DFT results

According to DFT-r2SCAN, Cu3Si (tricopper silicide) (Pm-3m) has a spectral reflectance R(λ) at 450 nm of 52 %, a spectral reflectance R(λ) at 550 nm of 78 %, a spectral reflectance R(λ) at 633 nm of 81 % and a spectral reflectance R(λ) at 650 nm of 80 %.

At the r²SCAN+rVV10 level, TiBi4 (Ibam) shows a titanium electric field gradient (Vzz) of -4.51 ×10²¹ V/m², a ηQ(Ti) of 0.31, an abs(CQ) for Ti of 26.9 MHz and a highest zero-field quadrupole resonance frequency of the Ti nuclei of 5.72 MHz.

At the DFT-r2SCAN level, Sc3MgCo2 (P4/mmm) shows an enthalpy of formation of -0.26 eV/atom.

At the DFT-r2SCAN level, La4VOSe6 (P63mc) shows a Bader partial charge averaged over La sites of 1.90 e, a Bader partial charge averaged over V sites of 1.19 e, a Bader partial charge averaged over O sites of -1.38 e and a Bader partial charge averaged over Se sites of -1.23 e.

At the r²SCAN+rVV10 level, Cs3OsCl7 (P4/mbm) shows an average Bader volume of Cs of 38.0 Å³, an average Bader volume of Os of 13.6 Å³ and an average Bader volume of Cl of 31.3 Å³.

At the r²SCAN+U level, FeInNpO6 (P42nm) shows a Bader partial charge averaged over Fe sites of 1.98 e, a Bader partial charge averaged over In sites of 2.03 e, a Bader partial charge averaged over Np sites of 2.87 e and a Bader partial charge averaged over O sites of -1.15 e.

At the DFT-r2SCAN level, Li2Pb2CuB4O10 (C2/c) shows an elastic constant C44 of 52.1 GPa, an elastic constant C55 of 51.4 GPa, an elastic constant C66 of 40.5 GPa, an elastic constant C15 of -32.9 GPa, an elastic constant C25 of 2.5 GPa and an elastic constant C35 of -29.6 GPa.

At the DFT-HSE06 level, C5H6O7U (P2_1) shows a theoretical smallest direct band-gap energy Eg,dir of 4.52 eV, a theoretical SOC-corrected band gap of 4.28 eV and a theoretical minimum direct band gap with spin-orbit coupling of 4.28 eV.

According to DFT-r2SCAN, Sr2TaO3N (Cmcm) has a ΔE(VB1–VB2) of 0.96 eV.

At the r²SCAN+rVV10 level, MnIn2SbSe6 (C2/c) shows a theoretical E_gap of 0.00 eV.

According to r²SCAN+rVV10, C5H10N2O5 (C2/c) has a nearest-neighbour bond length d(H–N) of 1.01 Å, a nearest-neighbour bond length d(H–O) of 1.02 Å, a nearest-neighbour bond length d(C–H) of 1.09 Å and a nearest-neighbour bond length d(C–O) of 1.22 Å.

At the DFT-r2SCAN level, Au3GaSn2 (I4/mmm) shows a Fermi-level density of states g(EF) in the presence of SOC of 0.38 per eV per atom.